Computed values

| formula | symmetry | system | method | result |
|---|---|---|---|---|
| BaYAgSe3 | Cmcm | at 300 K | r2SCAN+rVV10 | median speed of heat-carrying phonons along the lowest-κ direction 1.5 km s⁻¹; median lifetime of heat-carrying phonons along the direction of lowest thermal conductivity 19 ps |
| GaSiAsS | P3m1 | at T = 600 K | r2SCAN+rVV10 | median heat-carrier speed in the most thermally conductive direction 2.3 km s⁻¹; median lifetime of phonons carrying heat along the best-conducting direction 17 ps |
| tantalum triselenide | P2₁/m | at T = 300 K | r2SCAN+rVV10 | median speed of heat-carrying phonons along the lowest-κ direction 1.2 km s⁻¹; median lifetime of heat-carrying phonons along the direction of lowest thermal conductivity 93 ps |
| CaIn₂Se₄ | Cccm | at T = 600 K | r2SCAN+rVV10 | median heat-carrier speed in the most thermally conductive direction 1.5 km s⁻¹; median lifetime of phonons carrying heat along the best-conducting direction 3.0 ps |
| SnP2Se6 | R3 | at 600 K | r2SCAN+rVV10 | median speed of heat-carrying phonons along the lowest-κ direction 1.1 km s⁻¹; median lifetime of heat-carrying phonons along the direction of lowest thermal conductivity 13 ps |
| CuGeS3 | P21/m | at 300 K | r2SCAN+rVV10 | median speed of heat-carrying phonons along the lowest-κ direction 1.4 km s⁻¹; median lifetime of heat-carrying phonons along the direction of lowest thermal conductivity 25 ps |
| YWN3 | Ama2 | at 600 K | r²SCAN | median speed of heat-carrying phonons along the lowest-κ direction 2.0 km s⁻¹; median lifetime of heat-carrying phonons along the direction of lowest thermal conductivity 5.3 ps |
| YTiO₃F | C2/m | at T = 600 K | r²SCAN | median speed of heat-carrying phonons along the lowest-κ direction 1.8 km s⁻¹; median lifetime of heat-carrying phonons along the direction of lowest thermal conductivity 4.5 ps |
| Si2Te | Cmcm | at 300 K | r2SCAN+rVV10 | median heat-carrier speed in the most thermally conductive direction 2.4 km s⁻¹; median lifetime of phonons carrying heat along the best-conducting direction 8.9 ps |
| CsPrHgSe3 | Cmcm | at 300 K | r2SCAN+rVV10 | median heat-carrier speed in the most thermally conductive direction 1.2 km s⁻¹; median lifetime of phonons carrying heat along the best-conducting direction 8.0 ps |
| FeNbTe3 | P21/m | at 300 K | r2SCAN+rVV10 | median speed of heat-carrying phonons along the lowest-κ direction 0.96 km s⁻¹; median lifetime of heat-carrying phonons along the direction of lowest thermal conductivity 63 ps |
| SrIn2SnO6 | R-3 | at 600 K | r²SCAN | median heat-carrier speed in the most thermally conductive direction 2.7 km s⁻¹; median lifetime of phonons carrying heat along the best-conducting direction 6.7 ps |